Compound & Case & Functional & Quadrupole coupling eQVzz/h of ²⁷Al [MHz] & Net spin on the atom (in its Voronoi cell) [electrons] \\
\hline
2H-AlN & Re dopant on an Al site, charge +3, spin 1/2, about Cs symmetry, nucleus: Al with 4 N at 1.86 to 2.01 Å, 3.23 Å from the atom with the most spin & PBEsol on HSE06 geometries & 10.6 & 0.015 \\